Computed values

Calculations on a neutral Ni vacancy in Sc5RuNi2 [I4/mcm] (32-atom cell) with r2SCAN meta-GGA yield an average displacement of first-nearest-neighbor atoms away from the defect site of -0.142 Å and a maximum host-atom displacement of 1.082 Å. With r2SCAN meta-GGA, we obtain for a neutral O vacancy (site 4 of 5) in Cs2Al2P2O9 [P-1] (45-atom cell) an average displacement of first-nearest-neighbor atoms away from the defect site of -0.160 Å and a maximum host-atom displacement of 0.168 Å. Calculations on a neutral missing Co atom in Ta2Co2AlSb [I-42d] (24 atoms per supercell) with r2SCAN meta-GGA yield an average displacement of first-nearest-neighbor atoms away from the defect site of -0.050 Å and a maximum host-atom displacement of 0.165 Å. Calculations on a neutral Ti vacancy in Zr2TiAu [P4/mmm] (32-atom cell) with r2SCAN meta-GGA yield an average displacement of first-nearest-neighbor atoms away from the defect site of -0.018 Å and a maximum host-atom displacement of 0.270 Å.